## CrGeTe3, 2D sheet
DFT (PBEsol) results
length of lattice vector a: 6.799 Å
thickness between the outermost atoms: 3.390 Å

## Sn4TeSSe2, sheet
DFT (LDA) results
length of lattice vector a: 4.236 Å
average distance from each atom to its closest neighbor: 2.696 Å
thickness between the outermost atoms: 2.983 Å
mean S NN distance: 2.538 Å
mean Te NN distance: 2.914 Å

## Hf2O8TiZr (space group I-42m)
DFT (r2SCAN) results
length of lattice vector a: 5.010 Å
c-axis lattice parameter: 10.41 Å

## CdSeTeZn (space group R3m), Sb replacing Zn, 1 in 7
DFT (r2SCAN) results
length of lattice vector a: 4.364 Å
c-axis lattice parameter: 21.58 Å
doped-site bond distance d_avg, averaged over the 4 nearest neighbours: 2.983 Å
relative change in mean atomic volume: 3.344 %